First-principles data

compound, space group, theory, net magnetization [μB per atom]
rhombohedral GdOCl, R3̄m, r2SCAN+rVV10, 0.0
monoclinic Ni₅Al, P2/m, DFT-PBE, 0.3
tetragonal Ca₂₆PdS₂₇, I4/mmm, DFT-r2SCAN, 0.0
layered α-LiAlO₂, -, DFT-r2SCAN, 0.0
orthorhombic KCaBr₃, Cmcm, DFT-r2SCAN, 0.0
RaPdTl, C2/m, DFT-r2SCAN, 0.0
Co15Ni8B6, Fm-3m, DFT-r2SCAN, 0.9
tetragonal La₃Si₆N₁₁, P4bm, DFT-r2SCAN, 0.0
hexagonal Zr₅Ir₃Si, P6₃/mcm, DFT-r2SCAN, 0.0
cubic IrBe, Pm3̄m, DFT-r2SCAN, 0.0
Na2PbHg3Cl12, P2/m, HSE06+D3, 0.0
cubic Y₃Sn, Pm3̄m, DFT-PBE, 0.0
CaLuPt2, Pm-3m, DFT-r2SCAN, 0.0
tetragonal KIr₂BeB, I4mm, DFT-r2SCAN, 0.0
monoclinic Sr₂PO₃N, C2/m, DFT-r2SCAN, 0.0
hexagonal ScPt₂Sn, P6₃/mmc, DFT-r2SCAN, 0.0